Calculated properties

1. an O vacancy with added 2 H near the interface of amorphous SiO2 on amorphous InGaZnO4, 2.2 Å into the amorphous InGaZnO4 from interface 2: DFT (r2SCAN) (remark: one site in one model; a metastable level in HSE06; the glass itself may hold the carrier; the passivant doesn't stay bonded at the defect; includes a wider rearrangement of the stack; an unsure charge correction; the same calculation in HSE06 missed its lab check) E_t − E_v (+3/+2), a-InGaZnO4 1.03 eV
2. O_i point defect near the interface of a-Al2O3 on a-InGaZnO4, 4.1 Å into the amorphous InGaZnO4 from interface 2, bonded to 1 Ga + 1 O + 1 Zn at charge 0, bonded to 1 Al + 2 In + 1 Zn at charge -2: HISS (remark: one site in one model; a metastable level in HSE06; not converged with the cell's size; its depth differs with its charge; the same calculation in HSE06 missed its lab check) E_t − E_v (0/-1), a-InGaZnO4 2.32 eV
3. O_i point defect near the interface of a-HfO2 on a-InGaZnO4, 5.9 Å into the amorphous InGaZnO4 from interface 2, bonded to 1 In + 1 O + 1 Zn at charge 0, bonded to 1 Ga + 1 In + 1 Zn at charge -2: hybrid DFT (HSE06) (remark: one site in one model; a metastable level; the glass itself may hold the carrier; its depth differs with its charge; this method missed its lab check) E_t − E_v (0/-1), a-InGaZnO4 2.38 eV, (0/-1) charge transition level below the CBM of amorphous InGaZnO4 0.25 eV, E_t − E_v (0/-1), a-HfO2 1.82 eV, (0/-1) charge transition level below the CBM of amorphous HfO2 3.73 eV